Computed values

With r²SCAN, we obtain for the (001) surface of Na2S2O7 (space group P-1) an ionization potential (IP) of 7.74 eV.
Calculations on TaFeOsAl (space group #216) with r²SCAN yield an atomic volume of 13.9 Å³/atom.
Calculations on Tl<sub>2</sub>CdO<sub>2</sub> (space group #164) with DD-r2SCANH with spin-orbit coupling yield a computed energy gap of 1.42 eV.
Calculations on the (210) Ca<sub>3</sub>MgO surface (space group #221) with r²SCAN yield a surface energy σ of 0.73 J/m².
With r²SCAN, we obtain for a neutral Pd vacancy in ScMgPd2 (space group Fm-3m) a total magnetic moment change ΔM upon vacancy formation of 0.00 μB.
With r²SCAN, we obtain for the (11-20) surface of Zr4GaSb (space group P-6m2) a work function of 3.89 eV.
With r²SCAN, we obtain for Ta<sub>10</sub>NbPd (space group #123) a formation energy from the elements of -0.06 eV per atom.
With HSE06+D3, we obtain for Ti<sub>6</sub>PNS<sub>13</sub> (space group #146) a formation energy from the elements of -1.19 eV per atom.
With HSE, we obtain for MgCr2Pd5Pt4 (space group P4/mmm) a computed energy gap of 0.00 eV.
Calculations on the (10-14) ZrTiN<sub>2</sub> surface (space group #166) (sites: 2) with the study of adsorption in the RPA (on RPBE's orbitals and structures) yield a RPA site-preference energy of CO (top minus best other site) of -0.09 eV.
Calculations on Na3LiCd4Al4P8 (space group P1) with r2SCAN, with the LDA for the positron yield a defect-free positron lifetime τ<sub>bulk</sub> of 240 ps.
Calculations on OsIrSiP<sub>7</sub> (space group #4) with r²SCAN yield a modulus of rigidity (G) of 116 GPa and an elastic modulus (E) of 282 GPa.
Calculations on TiCrIn<sub>5</sub> (space group #65) with r²SCAN yield a magnetization M of 0.00 μ_B/atom.
Calculations on the (001) surface of KAl6O2N5 (space group P-4m2) with r2SCAN+rVV10 yield a surface energy σ of 0.79 J/m².
Calculations on Rb5Ti4O6F9 (space group P-3m1) with r²SCAN yield an E<sub>ST</sub> (electron) of 0.75 eV, a self-trapped electron level depth of 1.93 eV and a self-trapping energy E<sub>ST</sub> of an electron polaron on a metal or metalloid atom of 0.75 eV.
Calculations on CoPd5 (space group Cmmm) with r²SCAN yield a modulus of rigidity (G) of 65 GPa and an elastic modulus (E) of 174 GPa.